At the r2SCAN+rVV10 level, triclinic AgCu3Al4Se8 (#1) shows a cell volume per atom of 22 Å³/atom.
According to r2SCAN meta-GGA, RhPd2 (I4/mmm) has a net magnetization of 0.7 μB/atom.
According to r2SCAN+rVV10, tetragonal Pb4SnTe5 (#139) has a shear modulus of 28 GPa and a Young's modulus of elasticity of 70 GPa.
According to r2SCAN meta-GGA, a (21-31)-oriented surface of hexagonal ThRu3B2 (#191) has an E_surf of 2.2 J/m^2.
According to the study of a defect (r2SCAN, against HSE06's band edges), a Mo-for-Pt substitution in cubic PtN2 (#205) has a mid-gap defect formation energy in the most favourable chemical-potential limit of 2.01 eV.
According to r2SCAN meta-GGA, a (10-12)-oriented surface of hexagonal UReB3 (#194) has an electron work function of 4.0 eV.
At the r2SCAN+rVV10 level, Sc3AlN2 (P63/mmc) shows a bulk modulus B of 136 GPa.
At the r2SCAN meta-GGA level, orthorhombic Y2TlPb3 (#38) shows a shear modulus of 28 GPa and a Young's modulus of elasticity of 72 GPa.
At the r2SCAN meta-GGA level, a neutral Ga vacancy defect in tetragonal GaAlP2 (#115) (Ga-rich) shows a defect formation enthalpy ΔHf of 4.9 eV.
At the r2SCAN meta-GGA level, hexagonal Ta4Cu3 (#191) shows a cell volume per atom of 15 Å³/atom.
At the HSEsol level, orthorhombic Mg7HgCd24Te32 (#42) shows a calculated bandgap energy of 1.8 eV.
According to r2SCAN meta-GGA, the (011) surface of ErBiO3 (Ibca) has an E_surf of 0.7 J/m^2.